First-principles data

With r2SCAN, we obtain for tetragonal ReAlSi (P4/mmm) a density of 9.93 g/cm³, an energy above competing phases of 75 meV/atom, a cohesive energy of 5.66 eV/atom and a states at Fermi level of 0.09 per eV per atom.

With PBE, we obtain for Li3Ca3Zn2P2 (R3m) a density of 2.71 g/cm³, an energy above competing phases of 61 meV/atom, a cohesive energy of 2.64 eV/atom and a states at Fermi level of 0.19 per eV per atom.

Calculations on cubic Cs2BeTiO4 (F-43m) with r2SCAN yield a density of 4.92 g/cm³, an energy above competing phases of 44 meV/atom and a cohesive energy of 5.31 eV/atom.

With r2SCAN+U, we obtain for trigonal MnCl2 (P-3m1) a density of 2.87 g/cm³ and an energy above competing phases of -527 meV/atom. In the lab, MnCl2 (R-3m) shows a density of 3 g/cm³ (298 K, X-ray lattice constants).

Calculations on monoclinic BaHgF4 (C2/m) with r2SCAN yield a density of 6.63 g/cm³ and a cohesive energy of 3.86 eV/atom.

Calculations on orthorhombic BaLaNi2C4 (Amm2) with r2SCAN yield a density of 6.18 g/cm³, a cohesive energy of 5.94 eV/atom and a states at Fermi level of 0.37 per eV per atom.

Calculations on rhombohedral YHCl (R-3m) with vdW-DF-cx yield a density of 3.79 g/cm³, an energy above competing phases of -78 meV/atom and a states at Fermi level of 0.19 per eV per atom.

Calculations on tetragonal ZrPSe (P4/nmm) with r2SCAN+rVV10 yield a density of 5.69 g/cm³, an energy above competing phases of 14 meV/atom, a cohesive energy of 5.40 eV/atom and a states at Fermi level of 0.24 per eV per atom.

With r2SCAN, we obtain for tetragonal Pt5InAs (P4/mmm) a density of 16.84 g/cm³, an energy above competing phases of -9 meV/atom, a cohesive energy of 5.21 eV/atom and a states at Fermi level of 0.13 per eV per atom.

With r2SCAN, we obtain for hexagonal CsLiY2O4 (P6_3/mmc) a density of 5.19 g/cm³ and a cohesive energy of 5.69 eV/atom.

Calculations on hexagonal LaRh3B2 (P6/mmm) with r2SCAN+rVV10 yield a density of 9.60 g/cm³, an energy above competing phases of 9 meV/atom, a cohesive energy of 6.44 eV/atom and a states at Fermi level of 0.48 per eV per atom.

Calculations on LaCuBC (P4/nmm) with r2SCAN yield a density of 6.50 g/cm³, a cohesive energy of 5.67 eV/atom and a states at Fermi level of 0.307 per eV per atom.